compound; theory; remark; result
a-Zr-Si-O-N (cation ratio Zr:Si = 57:43, N/(N+O) = 0.4); r²SCAN with HSE06's shift; a learned potential made the glass; "theoretical Tauc gap 3.60 eV; refractive index at 633 nm 2.208"
a-SiLiOx (Si:Li = 77:23); r²SCAN with HSE06's shift; a learned potential made the glass; "theoretical Tauc gap 7.10 eV; refractive index at 633 nm 1.510"
a-Ge–As–Te–S (14 at.% Ge, 7 at.% As, 23 at.% Te and 56 at.% S); r²SCAN with HSE06's shift; "a learned potential made the glass; this method failed a lab check: Tauc gap, between like materials"; theoretical Tauc gap 1.34 eV
amorphous arsenic-tellurium-selenium (40 at.% As, 20 at.% Te and 40 at.% Se); r²SCAN with HSE06's shift; "a learned potential made the glass; this method failed a lab check: Tauc gap, between like materials"; theoretical Tauc gap 1.12 eV
a-In–As–Se (7 at.% In, 23 at.% As and 70 at.% Se); r²SCAN with HSE06's shift; "a learned potential made the glass; this method failed a lab check: Tauc gap, between like materials"; theoretical Tauc gap 1.48 eV
a-Ge–As–Te (34 at.% Ge, 26 at.% As and 40 at.% Te); r²SCAN with HSE06's shift; "a learned potential made the glass; this method failed a lab check: Tauc gap, between like materials"; theoretical Tauc gap 0.502 eV
a-Ge–Sb–Te–S (25 at.% Ge, 32 at.% Sb, 13 at.% Te and 30 at.% S); r²SCAN with HSE06's shift; "a learned potential made the glass; this method failed a lab check: Tauc gap, between like materials"; theoretical Tauc gap 0.498 eV
a-Ti0.64Nb0.3W0.06Ox; r²SCAN with HSE06's shift; a learned potential made the glass; "theoretical Tauc gap 4.05 eV; refractive index at 633 nm 2.324"
a-Si-Mg-Y-Al-O-N (cation ratio Si:Mg:Y:Al = 38:31:19:12, N/(N+O) = 0.18); r²SCAN with HSE06's shift; a learned potential made the glass; "theoretical Tauc gap 4.83 eV; refractive index at 633 nm 1.763"
amorphous As42Sb7S38Se13; r²SCAN with HSE06's shift; "a learned potential made the glass; this method failed a lab check: Tauc gap, between like materials"; theoretical Tauc gap 1.51 eV
amorphous As50Ge15Se35; r²SCAN with HSE06's shift; "a learned potential made the glass; this method failed a lab check: Tauc gap, between like materials"; theoretical Tauc gap 1.24 eV
a-Al0.53Si0.27Ba0.2Ox; r²SCAN with HSE06's shift; a learned potential made the glass; "theoretical Tauc gap 5.90 eV; refractive index at 633 nm 1.619"